DFT results

Crystal & Case & Functional & Hf-N Wiberg bond order (bond to the leaving group) & Intrinsic atomic orbital charge on the central Hf [e] & Intrinsic atomic orbital charge on the leaving N [e] & Hf-O Wiberg bond order (new bond) \\
\hline
the intermediate in the aqueous cleavage of the Hf-N bond of HfF3-NHHf(OH)3 (a cluster model of the oxidised surface of a nitride of Hf) by F⁻ & 3 further explicit waters, etchant at 1 mol/L, a path on which the metal first binds the new group; at this point: with the bond whole and a new group other than water on the metal & ωB97M-V/SMD//B3LYP-D4 & 0.44 & 1.83 & -1.01 & 0.61 \\